DFT results

[r2SCAN with HSE06 band edges + a polaron self-interaction correction] YAG (YAG) (#230), Mg-on-Y substitution (Mg_Y) (remark: a charge may not be stable; this method missed its lab check on levels): zero phonon line (electron capture at charge 0) = 4.63 eV, relaxation energy (electron capture at charge 0) = 1.36 eV, mean phonon energy (electron capture at charge 0) = 65 meV, lower bound on the Huang Rhys factor (electron capture at charge 0) = 20.9, classical barrier to nonradiative capture (electron capture at charge 0) = 1.96 eV, emission width at 300 K (electron capture at charge 0) = 0.76 eV
[hybrid DFT (HSE06)] 4H-silicon carbide, I-on-C substitution (I_C), 2b site, CN = 4 (Si), d_avg = 1.88 Å: zero phonon line (hole capture at charge +2) = 1.75 eV, relaxation energy (hole capture at charge +2) = 0.44 eV, mean phonon energy (hole capture at charge +2) = 73 meV, lower bound on the Huang Rhys factor (hole capture at charge +2) = 6.0, classical barrier to nonradiative capture (hole capture at charge +2) = 0.99 eV, emission peak if radiative (hole capture at charge +2) = 1.32 eV